Relaxed structures from a DFT study of interstitial H near the interface of HfO2 on Ge(001)

They can include metastable forms and reference structures, such as a clean host or a free molecule. Learned potentials proposed many of the starting structures, and made any amorphous part.

A periodic cell (Ge88H5Hf37O86, charge +1), relaxed in r2SCAN:
216
Lattice="11.3521 0 0 0 11.3521 0 -0.0988 -0.4446 27.7928" pbc="T T T"
Ge 0.386 2.488 0.473
Ge 11.163 8.732 0.479
Ge 2.638 0.051 0.578
Ge 5.119 3.248 0.628
Ge 3.337 5.051 0.645
Ge 8.139 5.462 0.565
Ge 8.938 11.286 0.75
H 5.148 7.989 1.237
Ge 7.231 9.763 1.624
Ge 9.869 6.962 1.667
Ge 4.205 1.375 1.885
Ge 1.525 4.108 1.948
Ge 4.242 6.956 1.928
Ge 1.333 9.895 1.996
Ge 10.176 1.448 2.1
Ge 6.918 4.059 2.065
Ge 5.657 11.183 3.11
Ge 11.32 5.571 3.168
Ge 8.531 8.356 3.218
Ge 2.767 8.372 3.279
Ge 2.804 2.656 3.442
Ge 8.509 2.728 3.362
Ge 5.644 5.619 3.438
Ge 0.049 11.266 3.531
Ge 4.251 9.814 4.65
Ge 7.087 1.21 4.652
Ge 9.931 4.214 4.716
Ge 1.355 6.963 4.68
Ge 9.88 9.796 4.739
Ge 4.228 4.143 4.778
Ge 7.105 7.044 4.757
Ge 1.452 1.316 4.923
Ge 5.689 2.693 6.101
Ge 2.796 5.584 6.128
Ge 11.327 8.382 6.124
Ge 5.672 8.458 6.141
Ge 8.485 11.229 6.141
Ge -0.016 2.793 6.192
Ge 8.529 5.629 6.159
Ge 2.911 11.223 6.202
Ge 7.102 4.152 7.519
Ge 4.222 7.017 7.53
Ge 1.417 9.796 7.542
Ge 4.314 1.326 7.6
Ge 9.899 1.333 7.555
Ge 1.423 4.207 7.598
Ge 9.941 7.022 7.611
Ge 7.093 9.856 7.588
Ge -0.001 -0.106 8.933
Ge 5.653 5.583 8.92
Ge 5.722 -0.078 9.021
Ge 2.873 2.781 8.975
Ge 8.524 2.788 8.98
Ge 0.019 5.619 9.016
Ge 2.814 8.406 8.99
Ge 8.54 8.477 9.008
Ge 1.423 1.33 10.309
Ge 7.078 7.024 10.315
Ge 7.134 1.372 10.414
Ge 4.258 4.224 10.431
Ge 9.981 4.184 10.412
Ge 4.253 9.844 10.362
Ge 1.389 7.044 10.472
Ge 9.971 9.89 10.472
Ge 2.843 -0.049 11.722
Ge 8.552 5.696 11.722
Ge 0.06 2.704 11.789
Ge 5.705 2.787 11.808
Ge 5.651 8.399 11.755
Ge 8.602 0.041 11.868
Ge 2.778 5.602 11.876
Ge 0.032 8.489 11.958
Ge 7.299 4.132 13.107
Ge 7.069 9.939 13.071
Ge 4.193 1.397 13.161
Ge 1.354 4.163 13.282
Ge 4.218 7.018 13.252
Ge 9.921 7.027 13.329
Ge 1.529 9.968 13.294
Ge 10.064 1.383 13.387
Ge 5.935 5.684 14.302
Ge 5.536 -0.133 14.448
Ge 10.835 5.113 14.505
Ge 8.23 8.404 14.54
Ge 9.126 3.326 14.568
Ge 3.221 8.812 14.628
Ge 2.658 2.585 14.678
O 6.798 7.27 14.72
Ge 0.325 0.144 14.824
O 4.387 10.085 15.27
O 1.51 1.392 15.511
H 6.332 0.536 15.582
H 11.285 5.372 15.928
O 5.904 5.234 16.024
O 3.528 2.878 16.158
O 2.578 8.51 16.209
O 10.962 10.798 16.235
O 8.671 3.067 16.265
O 8.054 8.864 16.264
O 3.066 5.695 16.358
O 8.494 5.996 16.675
Hf 6.598 7.162 16.86
O -0.003 7.982 17.046
O 5.012 8.181 17.188
Hf 7.493 4.224 17.439
Hf 1.882 6.956 17.402
O 4.367 0.613 17.454
O 8.078 0.558 17.519
O 5.765 3.096 17.546
O 2.121 10.739 17.507
Hf 3.997 4.452 17.569
Hf 4.035 9.877 17.647
Hf 2.445 1.403 17.723
O 0.29 5.695 17.818
Hf 0.327 9.804 17.928
Hf 6.246 1.206 18.083
Hf 8.145 9.89 18.136
O 2.211 3.407 18.15
Hf 9.866 6.762 18.152
O 6.161 10.357 18.318
O 5.815 5.711 18.371
O 7.647 7.773 18.528
O 0.507 1.257 18.585
Hf 9.738 1.58 18.556
O 9.93 10.88 18.686
O 2.024 8.435 18.809
O 8.012 2.743 18.949
O 10.451 3.53 18.913
O 2.819 5.737 18.901
O 8.292 5.294 18.96
O 9.961 8.599 19.037
Hf 0.879 4.397 19.273
O 4.017 9.992 19.658
O 2.86 1.195 19.794
O 4.26 3.778 19.942
Hf 6.79 6.511 19.934
O 5.82 1.022 19.997
O 0.625 10.268 19.987
O 10.316 6.071 20.06
O 7.931 10.224 20.189
Hf 9.115 4.116 20.421
O 5.977 8.226 20.532
O 10.053 1.49 20.61
Hf 0.995 0.955 20.681
Hf 2.441 9.139 20.714
Hf 9.873 9.907 20.688
Hf 5.872 10.305 20.701
O 1.14 2.965 20.788
Hf 3.397 5.446 20.872
Hf 4.421 2.101 20.982
O 1.293 5.484 21.011
O 7.902 5.556 21.339
O 3.341 7.398 21.281
O 5.386 5.811 21.498
O 9.347 8.306 21.847
O 0.702 8.304 21.949
O 8.108 3.101 21.992
O 10.438 4.395 21.953
Hf 10.814 6.599 21.984
O 1.896 10.845 22.021
O 4.133 9.589 22.058
O 10.66 10.962 22.274
O 5.309 0.385 22.354
Hf 5.105 7.82 22.398
O 3.102 1.761 22.458
O 8.048 0.341 22.569
Hf 9.467 1.631 22.648
O 5.312 3.177 22.64
Hf 0.946 3.942 22.592
O 2.996 4.417 22.581
Hf 6.808 4.519 22.695
O 6.678 9.329 22.714
O 0.251 1.975 23.155
Hf 3.526 -0.142 23.328
O 6.695 6.84 23.447
Hf 0.555 9.76 23.378
O 0.67 5.817 23.536
O 9.411 6.453 23.582
Hf 8.293 8.247 23.628
Hf 6.659 -0.151 23.918
Hf 3.695 3.181 24.013
O 4.35 7.34 24.227
O 2.412 9.648 24.198
O 10.268 8.966 24.375
O 9.482 3.426 24.486
O 1.663 3.632 24.625
O 9.59 0.926 24.675
O 7.211 4.742 24.653
O 4.869 10.424 24.698
O 2.878 1.341 24.873
O 7.959 9.911 24.927
O 6.934 1.557 25.024
O 4.575 4.64 25.045
O 0.366 -0.319 25.086
Hf 0.877 1.662 25.082
Hf 9.238 5.282 25.178
Hf 5.776 6.198 25.199
Hf 1.366 5.691 25.475
Hf 3.612 8.807 25.581
Hf 9.787 10.499 25.603
O 7.952 7.234 25.785
Hf 8.564 2.223 25.855
O 2.173 7.431 25.877
O 10.904 5.697 26.178
O 5.405 7.885 26.458
O 10.977 2.325 26.639
O 2.399 4.77 26.941
O 8.66 0.448 27.048
H 5.52 2.41 27.023
O 8.564 4.057 26.951
H 0.442 7.936 26.985
O 3.253 9.95 27.171
Ge 6.99 7.781 27.268
O 1.468 0.845 27.58
O 6.69 6.005 27.634
O 9.953 9.655 27.599

A periodic cell (Ge88H5Hf37O86, charge -1), relaxed in r2SCAN:
216
Lattice="11.3521 0 0 0 11.3521 0 -0.0988 -0.4446 27.7928" pbc="T T T"
H 2.703 7.978 0.347
Ge 11.081 8.854 0.447
Ge 0.405 2.499 0.486
Ge 8.137 5.537 0.537
Ge 5.838 8.012 0.462
Ge 2.703 0.079 0.593
Ge 3.328 5.02 0.648
Ge 8.737 0.021 0.669
Ge 5.181 3.296 0.727
Ge 3.689 7.309 1.374
Ge 9.827 7.06 1.665
Ge 7.097 9.794 1.744
Ge 4.23 1.41 1.948
Ge 10.091 1.457 2.042
Ge 1.503 4.115 1.976
Ge 1.299 9.965 1.975
Ge 6.938 4.203 2.152
Ge 11.308 5.636 3.156
Ge 5.687 11.244 3.214
Ge 5.526 5.818 3.317
Ge 8.497 8.415 3.279
Ge 2.758 8.478 3.296
Ge 8.522 2.796 3.356
Ge 0.001 -0.025 3.494
Ge 2.83 2.718 3.487
Ge 7.112 1.284 4.696
Ge 9.949 4.248 4.729
Ge 1.385 6.987 4.678
Ge 4.275 9.844 4.702
Ge 4.322 4.213 4.755
Ge 7.088 6.997 4.768
Ge 9.899 9.821 4.754
Ge 1.443 1.336 4.905
Ge 5.694 2.723 6.127
Ge 2.825 5.58 6.12
Ge -0.009 8.394 6.135
Ge -0.006 2.808 6.201
Ge 8.541 5.646 6.184
Ge 5.696 8.445 6.161
Ge 2.889 11.233 6.215
Ge 8.495 11.249 6.16
Ge 7.106 4.163 7.543
Ge 4.219 7.021 7.544
Ge 4.314 1.331 7.608
Ge 9.903 1.346 7.573
Ge 1.439 4.214 7.605
Ge 9.957 7.021 7.628
Ge 1.413 9.803 7.564
Ge 7.096 9.86 7.604
Ge 5.645 5.579 8.938
Ge -0.013 -0.108 8.954
Ge 5.704 -0.092 9.037
Ge 2.869 2.766 8.991
Ge 8.514 2.784 9.001
Ge 0.022 5.606 9.034
Ge 2.803 8.396 9.007
Ge 8.54 8.467 9.024
Ge 1.415 1.315 10.334
Ge 7.075 7.004 10.333
Ge 7.124 1.353 10.427
Ge 4.255 4.202 10.447
Ge 9.977 4.163 10.431
Ge 4.236 9.822 10.383
Ge 1.38 7.026 10.492
Ge 9.964 9.877 10.492
Ge 8.539 5.658 11.748
Ge 2.808 -0.092 11.752
Ge 0.041 2.673 11.818
Ge 5.693 2.752 11.831
Ge 5.636 8.37 11.762
Ge 8.588 0.019 11.888
Ge 2.756 5.561 11.884
Ge 0.009 8.457 11.981
Ge 7.296 4.081 13.141
Ge 7.059 9.898 13.072
Ge 4.165 1.355 13.17
Ge 4.203 6.965 13.242
Ge 1.333 4.132 13.309
Ge 1.489 9.923 13.345
Ge 10.055 1.338 13.425
Ge 9.901 6.988 13.355
Ge 5.903 5.625 14.302
Ge 5.512 -0.189 14.438
Ge 10.824 5.086 14.546
Ge 8.194 8.349 14.546
Ge 9.131 3.282 14.617
Ge 3.189 8.724 14.629
Ge 2.628 2.535 14.682
O 6.768 7.208 14.709
Ge 0.271 0.077 14.911
O 4.389 9.988 15.241
O 1.486 1.336 15.536
H 6.318 0.473 15.572
O 5.843 5.181 16.019
H 11.271 5.343 15.972
O 3.549 2.848 16.114
O 2.581 8.45 16.229
O 8.717 2.995 16.324
O 7.988 8.797 16.256
O 10.879 10.788 16.341
O 2.99 5.627 16.352
O 8.454 5.914 16.673
Hf 6.564 7.097 16.858
O -0.003 7.903 17.016
O 4.941 8.044 17.198
O 4.305 0.527 17.335
Hf 1.816 6.894 17.426
O 8.067 0.482 17.486
O 5.77 3.008 17.5
Hf 7.482 4.16 17.47
Hf 3.971 4.392 17.54
O 2.063 10.634 17.534
Hf 4.002 9.792 17.559
Hf 2.405 1.296 17.723
O 0.24 5.637 17.92
Hf 6.189 1.084 17.957
Hf 0.23 9.702 18.041
O 2.182 3.321 18.095
Hf 9.808 6.704 18.195
Hf 8.153 9.806 18.154
O 6.088 10.262 18.183
O 5.817 5.604 18.364
Hf 9.715 1.539 18.507
O 7.588 7.69 18.525
O 0.476 1.197 18.573
O 9.84 8.608 18.833
O 2.789 5.665 18.885
O 1.853 8.318 18.893
O 9.838 10.886 18.852
O 8.015 2.692 18.979
O 10.437 3.466 18.967
O 8.301 5.235 18.97
Hf 0.885 4.258 19.283
O 3.936 9.877 19.573
O 2.863 1.112 19.753
O 5.734 0.954 19.856
O 4.232 3.745 19.857
Hf 6.761 6.423 19.934
O 0.579 10.21 20.057
O 7.728 10.171 20.129
O 10.213 6.13 20.176
Hf 9.046 4.009 20.472
O 5.944 8.15 20.502
O 10.062 1.368 20.609
Hf 5.726 10.228 20.581
Hf 0.973 0.848 20.671
O 1.235 2.867 20.812
Hf 3.391 5.424 20.841
Hf 2.403 9.094 20.753
Hf 4.414 2.075 20.893
O 1.234 5.437 20.998
Hf 9.558 10.39 20.964
O 7.833 5.424 21.339
O 3.333 7.35 21.321
O 5.353 5.77 21.473
O 10.44 3.925 21.917
Hf 10.974 6.731 21.938
O 9.528 8.57 21.901
O 4.165 9.543 22.035
O 2.007 10.835 21.989
O 8.046 3.005 22.053
O 0.886 8.313 22.13
O 5.419 0.321 22.218
O 10.896 -0.15 22.361
O 8.359 0.138 22.356
Hf 5.152 7.755 22.399
O 3.197 1.745 22.468
O 5.332 3.13 22.495
O 3.037 4.385 22.521
Hf 1.008 3.879 22.614
O 6.741 9.219 22.71
Hf 9.655 1.834 22.751
Hf 6.758 4.487 22.771
Hf 3.638 -0.123 23.297
O 0.34 2.035 23.378
O 9.538 6.433 23.363
O 6.77 6.705 23.367
O 0.65 5.713 23.512
Hf 0.594 9.866 23.455
Hf 8.379 8.197 23.641
Hf 6.8 -0.193 23.736
Hf 3.85 3.203 23.974
O 4.583 7.473 24.307
O 2.436 9.854 24.294
O 9.537 3.393 24.432
O 10.329 9.049 24.44
O 9.287 0.965 24.62
O 1.852 3.666 24.621
O 5.002 10.425 24.608
O 6.723 1.621 24.741
O 7.374 4.548 24.719
O 4.878 4.732 24.76
O 3.104 1.386 24.911
O 7.972 9.88 24.883
O 0.29 -0.152 25.133
Hf 9.363 5.375 25.078
Hf 1.126 1.715 25.241
Hf 6.084 6.317 25.283
Hf 1.454 5.698 25.437
O 8.127 6.998 25.466
Hf 3.687 8.872 25.554
Hf 9.713 10.619 25.599
Hf 8.255 2.427 25.652
O 2.222 7.479 25.672
O 11.003 5.73 26.154
O 11.168 2.464 26.644
O 5.345 7.913 26.569
O 2.55 4.758 26.854
H 0.285 8.062 26.912
O 8.492 0.587 26.988
O 8.596 4.132 26.951
H 5.533 2.478 27.09
O 3.37 9.996 27.195
O 1.569 0.906 27.574
O 6.638 6.064 27.62
O 9.847 9.782 27.589

A periodic cell (Ge88H5Hf37O86, charge -1), relaxed in r2SCAN:
216
Lattice="11.3521 0 0 0 11.3521 0 -0.0988 -0.4446 27.7928" pbc="T T T"
H 5.907 0.363 0.291
Ge 8.023 5.442 0.368
Ge 0.591 2.371 0.483
Ge 5.139 8.845 0.474
Ge 10.936 8.772 0.453
Ge 8.805 0.14 0.646
Ge 3.394 5.075 0.584
Ge 5.106 3.24 0.722
Ge 2.74 11.237 0.83
Ge 6.606 10.645 1.219
Ge 9.571 7.064 1.666
Ge 1.495 4.2 1.882
Ge 4.229 7.014 1.892
Ge 1.217 9.792 2.028
Ge 4.138 1.467 2.067
Ge 10.181 1.466 2.066
Ge 6.948 4.11 2.062
Ge 11.196 5.656 3.067
Ge 8.19 8.611 3.072
Ge 5.634 0.043 3.324
Ge 2.728 8.356 3.322
Ge 8.524 2.776 3.369
Ge 5.681 5.699 3.432
Ge 2.692 2.8 3.479
Ge 11.32 11.249 3.536
Ge 9.921 4.266 4.717
Ge 1.281 6.944 4.68
Ge 9.764 9.737 4.686
Ge 4.229 9.847 4.681
Ge 7.111 1.329 4.774
Ge 4.217 4.218 4.773
Ge 7.144 7.128 4.757
Ge 1.382 1.344 4.907
Ge 2.748 5.596 6.142
Ge 11.272 8.413 6.11
Ge 2.861 -0.096 6.203
Ge 5.673 2.783 6.151
Ge 11.285 2.808 6.209
Ge 8.488 5.652 6.171
Ge 5.64 8.454 6.16
Ge 8.478 11.225 6.165
Ge 4.17 7.033 7.544
Ge 1.366 9.817 7.538
Ge 9.853 1.343 7.579
Ge 4.276 1.359 7.602
Ge 1.384 4.212 7.623
Ge 7.072 4.203 7.575
Ge 9.908 7.041 7.619
Ge 7.046 9.873 7.613
Ge 11.307 -0.094 8.949
Ge 5.672 -0.058 9.046
Ge 2.833 2.783 9.003
Ge 8.471 2.788 9.005
Ge 5.603 5.611 8.957
Ge 11.317 5.626 9.04
Ge 2.76 8.419 8.99
Ge 8.498 8.482 9.033
Ge 1.374 1.329 10.333
Ge 9.924 4.173 10.433
Ge 7.038 7.026 10.352
Ge 4.195 9.835 10.369
Ge 7.099 1.377 10.456
Ge 4.225 4.221 10.461
Ge 1.345 7.057 10.486
Ge 9.935 9.9 10.496
Ge 2.762 -0.089 11.733
Ge 0.007 2.702 11.813
Ge 8.482 5.651 11.764
Ge 5.611 8.412 11.768
Ge 8.581 0.046 11.915
Ge 5.664 2.774 11.859
Ge 2.72 5.592 11.879
Ge -0.018 8.491 11.992
Ge 4.117 1.348 13.135
Ge 7.04 9.933 13.093
Ge 7.248 4.103 13.211
Ge 4.167 7.007 13.234
Ge 1.302 4.153 13.294
Ge 9.868 6.999 13.327
Ge 1.453 9.977 13.374
Ge 10.054 1.385 13.46
Ge 5.843 5.675 14.335
Ge 5.488 -0.141 14.441
Ge 10.811 5.124 14.54
Ge 8.182 8.354 14.531
Ge 2.654 2.591 14.636
Ge 3.179 8.779 14.615
Ge 9.126 3.318 14.667
O 6.738 7.249 14.748
Ge 0.307 0.178 14.985
O 4.406 10.008 15.263
H 6.273 0.59 15.545
O 1.566 1.413 15.606
O 3.825 3.148 15.761
H 11.264 5.423 15.957
O 5.789 5.273 16.063
O 2.59 8.496 16.215
O 2.979 5.718 16.262
O 8.091 8.782 16.258
O 8.796 3.024 16.394
O 10.895 10.922 16.433
O 8.437 5.928 16.71
Hf 6.586 7.131 16.903
O -0.003 7.993 17.087
O 4.907 7.994 17.302
O 4.27 0.62 17.378
Hf 4.043 4.452 17.361
Hf 1.857 6.946 17.409
O 8.109 0.561 17.498
O 5.84 3.027 17.462
Hf 7.535 4.19 17.54
O 2.087 10.62 17.532
Hf 4.057 9.789 17.562
O 6.131 10.306 17.832
Hf 6.182 1.099 17.947
Hf 2.371 1.238 17.874
O 2.279 3.294 17.876
O 0.28 5.695 17.891
Hf 0.263 9.78 18.093
Hf 8.167 9.896 18.076
Hf 9.84 6.805 18.206
O 5.906 5.608 18.411
Hf 9.717 1.625 18.521
O 7.637 7.726 18.545
O 0.461 1.236 18.66
O 2.861 5.639 18.779
O 10.49 3.563 18.916
O 1.948 8.338 18.899
O 9.844 8.738 18.916
O 8.043 2.742 19.039
O 8.384 5.262 19.034
O 9.815 11.005 19.012
Hf 1.003 4.245 19.13
O 4.051 9.892 19.611
O 4.247 3.694 19.813
O 5.746 0.875 19.862
O 2.833 1.073 19.854
Hf 6.847 6.443 19.978
O 7.628 10.109 20.026
O 0.741 10.276 20.036
O 10.267 6.331 20.116
Hf 9.158 4.028 20.513
O 5.963 8.132 20.581
O 10.069 1.717 20.679
O 1.263 2.92 20.719
Hf 3.453 5.42 20.747
Hf 0.888 0.898 20.809
Hf 2.434 9.11 20.753
Hf 5.738 10.21 20.762
Hf 4.432 2.052 20.861
O 1.338 5.438 20.863
Hf 9.431 10.151 20.937
O 3.363 7.335 21.296
O 7.885 5.416 21.397
O 5.397 5.751 21.48
O 10.538 4.427 21.928
Hf 10.948 6.661 21.946
O 9.398 8.404 21.923
O 8.155 3.026 22.13
O 0.846 8.339 22.087
O 4.113 9.504 22.125
O 1.96 10.862 22.101
O 10.784 -0.248 22.216
O 8.262 0.022 22.216
O 5.423 0.274 22.317
O 5.398 3.069 22.426
O 3.118 4.359 22.434
Hf 5.138 7.688 22.444
O 3.239 1.727 22.471
Hf 1.073 3.959 22.486
Hf 9.56 1.668 22.707
Hf 6.743 4.488 22.799
O 6.693 9.192 22.77
O 0.335 2.014 23.063
Hf 3.623 -0.138 23.363
Hf 0.57 9.849 23.423
O 0.875 5.826 23.453
O 9.612 6.395 23.497
O 6.766 6.666 23.461
Hf 8.347 8.072 23.735
Hf 6.827 -0.229 23.827
Hf 3.896 3.165 23.895
O 4.487 7.398 24.345
O 10.305 9.031 24.427
O 2.359 9.872 24.407
O 8.885 0.755 24.475
O 9.667 3.15 24.483
O 1.855 3.663 24.507
O 5.017 4.683 24.554
O 7.479 4.367 24.709
O 4.963 10.379 24.695
O 6.501 1.598 24.792
O 3.027 1.361 24.894
O 0.114 -0.039 24.976
Hf 1.07 1.775 25.023
O 7.905 9.731 24.981
Hf 9.421 5.219 25.117
Hf 1.529 5.718 25.381
Hf 6.1 6.196 25.449
Hf 3.673 8.786 25.512
Hf 8.135 2.396 25.589
O 8.151 6.823 25.559
Hf 9.649 10.576 25.582
O 2.152 7.527 25.809
O 11.102 5.588 26.112
O 0.109 2.419 26.647
O 5.296 7.847 26.616
O 2.824 4.865 26.725
O 8.616 0.681 26.939
O 8.725 3.957 26.944
H 0.183 8.006 26.93
H 5.463 2.362 27.107
O 6.455 5.528 27.332
O 3.615 9.557 27.594
O 9.805 9.786 27.584
O 1.595 0.574 27.682

A periodic cell (Ge88H5Hf37O86, net moment 1 μB), relaxed in r2SCAN:
216
Lattice="11.3521 0 0 0 11.3521 0 -0.0988 -0.4446 27.7928" pbc="T T T"
H 5.8 10.936 0.148
Ge 11.056 8.853 0.419
Ge 0.407 2.496 0.488
Ge 8.194 5.53 0.529
Ge 5.877 7.946 0.484
Ge 2.695 0.066 0.605
Ge 8.765 0.079 0.637
Ge 5.137 3.241 0.684
Ge 3.343 5.032 0.677
Ge 6.703 10.204 1.185
Ge 9.815 7.079 1.674
Ge 4.199 1.407 1.983
Ge 1.486 4.133 1.965
Ge 4.249 6.906 1.98
Ge 1.31 9.919 1.952
Ge 10.123 1.431 2.066
Ge 6.965 4.112 2.051
Ge 11.294 5.643 3.172
Ge 5.683 11.252 3.218
Ge 2.787 8.429 3.261
Ge 8.482 8.41 3.294
Ge 8.524 2.763 3.367
Ge 2.772 2.708 3.478
Ge 5.67 5.599 3.492
Ge 0.017 11.266 3.508
Ge 7.108 1.263 4.709
Ge 9.93 4.242 4.728
Ge 1.377 6.99 4.675
Ge 4.259 9.844 4.683
Ge 4.23 4.14 4.824
Ge 7.111 7.047 4.808
Ge 9.879 9.8 4.771
Ge 1.416 1.32 4.916
Ge -0.009 8.385 6.149
Ge 5.692 2.696 6.153
Ge 11.318 2.794 6.207
Ge 2.79 5.59 6.15
Ge 8.523 5.613 6.206
Ge 5.652 8.449 6.176
Ge 2.881 11.229 6.215
Ge 8.489 11.239 6.179
Ge 4.294 1.316 7.621
Ge 9.889 1.336 7.591
Ge 7.086 4.146 7.572
Ge 1.41 4.2 7.614
Ge 4.204 7.011 7.567
Ge 9.939 7.017 7.627
Ge 1.408 9.801 7.575
Ge 7.079 9.852 7.611
Ge -0.02 -0.115 8.967
Ge 5.689 -0.1 9.049
Ge 2.851 2.761 8.999
Ge 8.502 2.768 9.022
Ge -0.004 5.594 9.042
Ge 5.631 5.569 8.959
Ge 2.79 8.391 9.022
Ge 8.523 8.461 9.03
Ge 1.403 1.31 10.345
Ge 7.064 6.997 10.344
Ge 7.108 1.342 10.441
Ge 9.96 4.156 10.445
Ge 4.223 9.816 10.395
Ge 4.235 4.194 10.459
Ge 1.36 7.021 10.495
Ge 9.95 9.869 10.498
Ge 2.796 -0.097 11.762
Ge 0.031 2.669 11.829
Ge 5.677 2.745 11.84
Ge 8.526 5.652 11.761
Ge 5.625 8.365 11.771
Ge 8.576 0.01 11.896
Ge 2.736 5.557 11.89
Ge -0.006 8.451 11.989
Ge 7.28 4.075 13.146
Ge 7.048 9.892 13.078
Ge 4.153 1.349 13.179
Ge 4.188 6.96 13.245
Ge 1.318 4.13 13.319
Ge 1.476 9.917 13.349
Ge 10.042 1.332 13.428
Ge 9.889 6.982 13.366
Ge 5.888 5.62 14.308
Ge 5.503 -0.193 14.443
Ge 9.116 3.274 14.62
Ge 10.809 5.079 14.559
Ge 8.18 8.342 14.55
Ge 3.178 8.72 14.632
Ge 2.616 2.533 14.687
O 6.752 7.203 14.705
Ge 0.261 0.072 14.915
O 4.378 9.984 15.238
O 1.473 1.334 15.532
H 6.315 0.466 15.573
O 5.83 5.176 16.021
H 11.257 5.33 15.987
O 3.535 2.841 16.12
O 2.567 8.447 16.229
O 8.704 2.987 16.324
O 7.976 8.793 16.256
O 10.865 10.787 16.342
O 2.981 5.623 16.354
O 8.443 5.91 16.668
Hf 6.552 7.094 16.861
O -0.012 7.9 17.016
O 4.93 8.044 17.194
O 4.3 0.523 17.332
Hf 1.807 6.891 17.428
O 8.057 0.478 17.484
O 5.759 3.007 17.504
Hf 7.471 4.157 17.47
Hf 3.961 4.391 17.546
O 2.054 10.635 17.532
Hf 3.991 9.79 17.561
Hf 2.4 1.297 17.722
O 0.233 5.633 17.921
Hf 6.182 1.082 17.958
Hf 0.223 9.699 18.043
O 2.174 3.321 18.1
Hf 9.801 6.704 18.191
Hf 8.146 9.804 18.155
O 6.08 10.259 18.191
O 5.808 5.604 18.365
Hf 9.708 1.537 18.5
O 7.579 7.688 18.524
O 0.473 1.195 18.573
O 9.832 8.605 18.834
O 9.832 10.884 18.849
O 2.78 5.665 18.891
O 1.848 8.319 18.892
O 8.009 2.69 18.976
O 10.432 3.463 18.963
O 8.293 5.234 18.968
Hf 0.877 4.257 19.29
O 3.929 9.877 19.575
O 2.861 1.113 19.751
O 5.73 0.955 19.857
O 4.225 3.747 19.861
Hf 6.755 6.421 19.935
O 0.571 10.206 20.058
O 7.724 10.167 20.13
O 10.207 6.128 20.173
Hf 9.04 4.006 20.464
O 5.944 8.15 20.51
O 10.055 1.369 20.602
Hf 5.721 10.228 20.576
Hf 0.972 0.849 20.664
O 1.236 2.869 20.823
Hf 3.383 5.423 20.846
Hf 2.399 9.091 20.751
Hf 4.41 2.075 20.892
O 1.226 5.44 21.009
Hf 9.554 10.389 20.962
O 7.829 5.42 21.337
O 3.33 7.348 21.326
O 5.347 5.767 21.472
O 10.439 3.918 21.907
Hf 10.96 6.742 21.931
O 9.528 8.572 21.903
O 4.166 9.541 22.037
O 2.008 10.835 21.984
O 8.046 3.001 22.054
O 0.884 8.313 22.129
O 5.422 0.314 22.221
O 10.898 -0.136 22.356
O 8.358 0.131 22.355
Hf 5.149 7.75 22.4
O 3.204 1.74 22.475
O 5.33 3.133 22.494
O 3.028 4.386 22.533
Hf 1.001 3.892 22.624
Hf 9.664 1.835 22.729
O 6.741 9.208 22.73
Hf 6.761 4.483 22.769
Hf 3.642 -0.132 23.295
O 0.351 2.047 23.382
O 9.523 6.439 23.356
O 6.755 6.688 23.373
Hf 0.594 9.87 23.444
O 0.626 5.721 23.524
Hf 8.372 8.204 23.65
Hf 6.799 -0.191 23.737
Hf 3.847 3.195 23.97
O 4.577 7.477 24.317
O 2.431 9.856 24.289
O 9.562 3.412 24.422
O 10.324 9.06 24.433
O 9.299 0.979 24.593
O 4.996 10.42 24.624
O 6.728 1.615 24.749
O 1.863 3.691 24.667
O 7.382 4.535 24.728
O 4.881 4.713 24.774
O 3.102 1.391 24.919
O 7.969 9.893 24.903
O 0.299 -0.146 25.13
Hf 9.365 5.384 25.064
Hf 1.128 1.722 25.232
Hf 6.066 6.294 25.283
Hf 1.436 5.723 25.444
O 8.111 7.004 25.465
Hf 8.271 2.441 25.628
Hf 3.657 8.858 25.554
Hf 9.722 10.641 25.58
O 2.154 7.524 25.676
O 10.99 5.739 26.17
O 5.171 7.743 26.649
O 11.188 2.477 26.652
O 2.596 4.963 26.923
H 0.267 8.046 26.892
O 8.575 0.66 26.972
O 8.633 4.12 26.953
H 5.509 2.386 27.068
O 3.317 9.944 27.218
O 1.566 0.895 27.598
O 6.709 6.054 27.616
O 9.854 9.8 27.587
